the reaction MoCl5* → MoCl4* + Cl* on Si-terminated Mo3Si(110) precovered with 17.7 Mo per nm², 1.35 nm² cell by harmonic transition-state theory on rev-vdW-DF2 (remark: this method missed its lab check on clean surfaces' barriers; may be too fast, as any rise to the separated fragments isn't counted; a reactant or product has no intact minimum; further bonds break past the saddle) => log10 γ at 300 °C, γ = reaction probability per gas-surface collision 0.0
amorphous phase of GeO2, one He atom, at the minimum-energy site of one simulation cell, centre 3.21 Å from the closest atom of the guest-free glass, closest contact He···O = 3.21 Å by rev-vdW-DF2 on r2SCAN+rVV10 geometries (remark: not checked against measurements; a learned potential made the glass) => solution energy E_sol (gas-phase reference, negative = bound) -0.05 eV